Relaxed structures from a DFT study of S substituting for Ir at the coincidence interface of IrAl(110) with Ta-terminated WC-type TaN(0001)

They can include metastable forms and reference structures, such as a clean host or a free molecule. Learned potentials proposed many of the starting structures, and made any amorphous part.

A slab (Al54Ir53N48STa64), relaxed in r2SCAN with the first 50 atoms held:
220
Lattice="8.9807 4.2335 0 -8.9807 8.4671 0 0 0 34.85" pbc="T T F"
N -1.95 5.707 13.745
N 2.542 7.819 13.743
N -0.244 8.087 13.735
N -3.048 8.346 13.741
N 0.279 0.396 13.771
N 4.77 2.49 13.796
N 1.943 2.751 13.801
N -0.867 3.027 13.798
N 6.431 4.882 13.774
N 3.621 5.139 13.768
N 0.834 5.423 13.755
N -4.744 5.977 13.754
N 5.324 7.54 13.77
N -5.87 8.606 13.757
N 1.433 10.465 13.773
N -1.383 10.711 13.787
Ta 7.754 3.913 15.245
Ta 4.907 4.146 15.25
Ta 2.093 4.402 15.232
Ta -0.686 4.708 15.226
Ta -3.432 4.993 15.222
Ta 3.816 6.78 15.239
Ta 1.089 7.094 15.209
Ta -1.684 7.385 15.189
Ta -4.498 7.653 15.209
Ta -7.346 7.911 15.234
Ta 2.78 9.493 15.228
Ta -0.026 9.739 15.248
Ta 3.264 1.744 15.273
Ta 0.398 1.987 15.285
Ta 6.559 6.486 15.271
Ta -2.857 9.975 15.262
Ir -1.328 6.019 17.545
Ir 1.797 1.844 17.639
Al -2.725 3.888 17.629
Al 6.279 3.965 17.634
Ir 1.757 6.003 17.62
Ir -4.348 6.069 17.555
Al 3.213 8.14 17.605
Al -5.789 8.193 17.612
Al -2.82 8.19 17.594
Al 0.174 8.168 17.595
Ir -4.238 10.334 17.624
Ir -1.291 10.347 17.609
Ir 1.663 10.329 17.58
Al 0.239 12.428 17.623
Ir -1.173 1.817 17.67
Al 0.322 3.906 17.663
Al 3.326 3.947 17.651
Ir 4.801 6.023 17.682
S -4.794 6.019 4.706
Ta 3.283 1.824 6.518
Ta 0.484 2.063 6.513
Ta -2.321 2.332 6.516
Ta 7.775 3.921 6.508
Ta 4.972 4.203 6.512
Ta 2.16 4.453 6.505
Ta -0.644 4.703 6.509
Ta -3.423 4.955 6.481
Ta 3.842 6.818 6.513
Ta 1.025 7.087 6.507
Ta -1.762 7.365 6.508
Ta -4.576 7.682 6.486
Ta -7.398 7.902 6.511
Ta 2.67 9.46 6.481
Ta -0.106 9.736 6.509
Ta -2.899 10.022 6.511
N -4.769 5.956 7.932
N 0.291 0.393 7.983
N 4.776 2.523 7.989
N 1.969 2.782 7.99
N -0.833 3.038 7.988
N 6.462 4.894 7.989
N 3.654 5.167 7.983
N 0.847 5.419 7.982
N -1.956 5.686 7.977
N 5.34 7.534 7.981
N 2.524 7.798 7.977
N -0.284 8.066 7.976
N -3.08 8.344 7.98
N -5.893 8.611 7.984
N 1.399 10.453 7.979
N -1.401 10.722 7.986
Ta 3.282 1.803 9.42
Ta 0.476 2.063 9.421
Ta -2.331 2.328 9.419
Ta 7.772 3.917 9.418
Ta 4.965 4.184 9.419
Ta 2.158 4.446 9.415
Ta -0.649 4.706 9.412
Ta -3.456 4.976 9.395
Ta 3.842 6.829 9.41
Ta 1.035 7.091 9.407
Ta -1.772 7.356 9.402
Ta -4.576 7.624 9.398
Ta -7.381 7.886 9.411
Ta 2.721 9.475 9.395
Ta -0.086 9.739 9.411
Ta -2.893 10.007 9.416
N 0.285 0.393 10.877
N 4.775 2.512 10.879
N 1.965 2.773 10.879
N -0.841 3.036 10.878
N 6.456 4.889 10.88
N 3.649 5.155 10.875
N 0.844 5.419 10.867
N -1.961 5.685 10.86
N -4.763 5.954 10.853
N 5.335 7.538 10.869
N 2.533 7.806 10.861
N -0.271 8.072 10.858
N -3.079 8.337 10.859
N -5.887 8.598 10.867
N 1.413 10.453 10.863
N -1.396 10.717 10.872
Ta 3.279 1.799 12.336
Ta 0.465 2.061 12.341
Ta -2.342 2.326 12.335
Ta 7.767 3.916 12.337
Ta 4.955 4.176 12.338
Ta 2.148 4.439 12.329
Ta -0.653 4.707 12.322
Ta -3.454 4.978 12.313
Ta 3.838 6.827 12.322
Ta 1.04 7.096 12.309
Ta -1.76 7.364 12.303
Ta -4.567 7.629 12.311
Ta -7.379 7.891 12.328
Ta 2.728 9.482 12.314
Ta -0.076 9.747 12.322
Ta -2.888 10.007 12.329
Al -5.767 6.041 19.701
Al -2.778 6.037 19.681
Al 0.228 6.042 19.682
Al 3.243 6.045 19.727
Ir -1.276 8.159 19.735
Ir 1.72 8.164 19.733
Al 0.231 10.28 19.724
Al 0.266 1.813 19.781
Al 3.255 1.816 19.77
Ir -1.245 3.923 19.77
Ir 1.762 3.914 19.794
Ir 4.757 3.923 19.818
Ir 7.741 3.936 19.815
Al 6.252 6.047 19.769
Ir -7.24 8.175 19.788
Ir -4.26 8.17 19.759
Ir 4.725 8.162 19.752
Al -2.746 10.283 19.751
Ir -4.255 6.045 21.843
Ir -1.258 6.047 21.835
Ir 1.736 6.048 21.833
Ir -1.246 1.817 21.89
Ir 1.747 1.809 21.895
Al -2.753 3.933 21.867
Al 0.246 3.934 21.877
Al 3.245 3.93 21.891
Al 6.247 3.926 21.909
Ir 4.734 6.049 21.872
Al -5.747 8.157 21.895
Al -2.761 8.155 21.874
Al 0.238 8.156 21.852
Al 3.231 8.161 21.855
Ir -4.242 10.271 21.884
Ir -1.249 10.267 21.868
Ir 1.737 10.275 21.857
Al 0.252 12.392 21.908
Ir 1.74 8.151 23.948
Al 0.251 1.806 24.014
Al 3.235 1.802 24.015
Ir -1.253 3.93 23.963
Ir 1.74 3.94 23.966
Ir 4.73 3.924 23.977
Ir 7.735 3.924 23.993
Al -5.748 6.046 23.992
Al -2.748 6.046 23.977
Al 0.244 6.045 23.98
Al 3.231 6.048 23.989
Al 6.226 6.045 23.998
Ir -7.239 8.156 23.997
Ir -4.25 8.155 23.981
Ir -1.247 8.159 23.957
Ir 4.731 8.167 23.957
Al -2.747 10.272 23.994
Al 0.252 10.278 24
Ir -1.257 1.802 26.041
Ir -1.248 6.044 26.031
Ir 4.727 6.046 26.038
Ir -4.242 6.051 26.03
Ir -4.242 10.264 26.044
Ir -1.254 10.283 26.04
Ir 1.741 1.766 26.07
Al -2.751 3.929 26.126
Al 0.246 3.924 26.134
Al 3.223 3.923 26.138
Al 6.214 3.924 26.131
Ir 1.739 6.045 26.054
Al -2.731 8.159 26.12
Al 0.259 8.164 26.127
Al 3.233 8.165 26.127
Ir 1.742 10.316 26.059
Al -5.806 8.157 26.301
Al 0.31 12.391 26.307
Ir -1.26 3.939 28.112
Ir 1.726 3.86 28.126
Ir 4.704 3.945 28.119
Ir 7.651 3.929 28.129
Ir -1.222 8.139 28.113
Ir 4.739 8.149 28.11
Ir -4.167 8.153 28.124
Ir 1.754 8.226 28.121
Al 0.168 1.797 28.27
Al 3.307 1.793 28.271
Al -2.724 6.026 28.344
Al 0.275 6.041 28.338
Al 3.204 6.046 28.34
Al -5.669 6.057 28.261
Al 0.179 10.29 28.267
Al 6.203 6.06 28.351
Al -2.748 10.275 28.367
